At the PET-MAD-S 1.6 (machine-learned potential) level, neutral antisite zirconium on the hafnium sublattice (next to 3 C and 3 N) in Hf₂ZrC₂N in P3m1 (under +2.4% of biaxial strain in the (0001) plane, 24-atom cell, from the pure elements) shows a defect formation enthalpy ΔH_f of 0.0 eV.
According to PET-MAD-S 1.6 (machine-learned potential), the neutral silicon vacancy in PtPdSi in I4̄m2 (24-atom cell, from the pure elements) (remark: doubtful) has a defect formation enthalpy ΔH_f of 2.1 eV.
At the MACE-MPA-0+D3(BJ) (machine-learned potential) level, the neutral oxygen vacancy (next to 2 Hf and 1 Zr) in ordered Hf₀.₅Zr₀.₅O₂ in Cmmm (24-atom cell, from the pure elements) shows a defect formation enthalpy ΔH_f of 6.3 eV.
At the PET-OMAD-S+D3(BJ) (machine-learned potential) level, neutral antisite indium on the copper sublattice (site 2 of 2) in ordered CuIn₀.₅Ga₀.₅S₂ in I4̄ (32-atom cell, from the pure elements) shows a defect formation enthalpy ΔH_f of 1.9 eV.
At the PET-OMat-S (machine-learned potential) level, the neutral gallium vacancy (4-fold site) in Ga₂CS in R3m (28-atom cell, from the pure elements) shows a defect formation enthalpy ΔH_f of 3.0 eV.
At the PET-OMat-S (machine-learned potential) level, the neutral tantalum vacancy in Ta₂TiC₃ in I4/mmm (30-atom cell, from the pure elements) shows a defect formation enthalpy ΔH_f of 4.9 eV.
According to PBE+D3(BJ), the neutral aluminum vacancy (site 1 of 2) in GaAl₂P₃ in P3m1 (24-atom cell, from the pure elements) (remark: doubtful: it includes the strain energy of another functional's geometry) has a defect formation enthalpy ΔH_f of 5.0 eV.
According to SevenNet-l3i5 (machine-learned potential), the neutral nitrogen vacancy (next to 3 Ge) in ordered Ge₁.₅Si₁.₅N₄ in P6̄ (28-atom cell, from the pure elements) has a defect formation enthalpy ΔH_f of 1.7 eV.